{"formula": "polar orthorhombic (Pca21) Hf0.5Zr0.5O2 with Ga on 12.5% of the cation sites and compensating vacancies on 3.12% of the O sites", "case": "(001) film at 0% biaxial strain, one quasi-random Hf14Zr14Ga4O62 cell", "xc": "r2SCAN+rVV10", "mean Bader charge of Ga [e]": 2.00, "mean Bader charge of Hf [e]": 2.72, "mean Bader charge of Zr [e]": 2.68, "mean Bader charge of O [e]": -1.35}
{"formula": "rock salt Ga0.75Sc0.25N with Al on 8.33% of the cation sites", "case": "stress-free, one quasi-random Ga32Sc12Al4N48 cell", "xc": "r2SCAN+rVV10", "mean Bader charge of Ga [e]": 1.72, "mean Bader charge of Sc [e]": 1.92, "mean Bader charge of Al [e]": 2.52, "mean Bader charge of N [e]": -1.84}
{"formula": "GaN, layered hexagonal structure, planar layers (constrained)", "case": "clamped to the wurtzite phase's (0001) plane at +3% biaxial strain", "xc": "r2SCAN+rVV10", "mean Bader charge of Ga [e]": 1.71, "mean Bader charge of N [e]": -1.71}
{"formula": "h-BN-like bulk GaN (layers kept flat) with 12.5% of the cations replaced by Mg and 4.17% of the N atoms removed for charge compensation", "case": "stress-free, one quasi-random Ga42Mg6N46 cell", "xc": "r2SCAN+rVV10", "mean Bader charge of Ga [e]": 1.69, "mean Bader charge of Mg [e]": 1.69, "mean Bader charge of N [e]": -1.76}